- Ba2VS4 (I4/mmm, no. 139), Fe(V), site fraction 1/5: PBEsol (remark: doubtful) DOS near E_F (about ±0.4 eV) 0.436 states/eV per atom, spin polarisation of the electronic states near the Fermi level 52.49 %, net spin magnetization integrated over the cell 1.845 μ_B, largest on-site spin moment 0.686 μ_B
- CoPt2Cu2 (R-3m, no. 166), (10-11) surface, thickness t = 9.2 Å: PBEsol magnetization M 0.47 μ_B/atom
- Zr2TaSnSe8, neutral Ta(Zr) (site 1 of 2) in a sheet, relative to the pure elements, supercell of 36 atoms: MS-B86bl (remark: doubtful: it includes the strain energy of another functional's geometry) defect formation energy 1.90 eV
- Cu4GaFe3S8 (C2, no. 5): PBEsol (remark: not the ground state; doubtful: it relaxed to a cell whose proportions differ from the given one's by over 8%) volume per atom 17.6 Å3/atom
- TaPt2Si3, (010)-cut slab, around 9 Å in thickness, indices relative to the ordered structure's axes, outermost Ta exchanged for Ti: LDA DOS near E_F (about ±0.2 eV) 0.541 states/eV per atom
- ZrW2O8 (Pmn21, no. 31), F(O) (site 4 of 6), site fraction 1/32: HSE06 substitution energy E_sub -0.16 eV
- MnCo2Ge (Fm-3m), Ga substituting for Mn, 1 in 8: r2SCAN (remark: doubtful: the average over energy may be far from the value at the Fermi level itself, and can even change the other way) spin polarisation of the electronic states near the Fermi level 42.36 %
- SrLaCu2As2 (P-3m1, no. 164), Ba(Sr), site fraction 1/4: r2SCAN+SOC DOS near E_F (about ±0.4 eV) 0.340 states/eV per atom
- Ga4Al2PSb3As2 (P1, no. 1): WC (remark: doubtful: it includes the strain energy of another functional's geometry) alloy formation enthalpy from the R3 parent compounds Ga4Al2PAs5 and Ga4Al2PSb5 15.27 meV atom⁻¹
- YScN2 (R-3m, no. 166), neutral v(Y), calculated in a cell of 28 atoms: LDA (remark: doubtful: the moment doesn't fit the electron count, so bands are partly filled on this k-mesh) net spin magnetization integrated over the cell 0.727 μ_B, largest on-site spin moment 0.101 μ_B
- fluorite-type PtIn2, Sc(In), site fraction 1/16: N12 DOS near E_F (about ±0.4 eV) 0.443 states/eV per atom
- ordered HfSn0.5Ge0.5O4 (Pmmm, no. 47), neutral v(Ge), calculated in a cell of 48 atoms: DD-r2SCANH calculated largest eigenvalue gap in the neighborhood of the Fermi level 3.520 eV, calculated E_LUMO − E_HOMO 3.520 eV, net spin magnetization integrated over the cell 4 μ_B, largest on-site spin moment 0.812 μ_B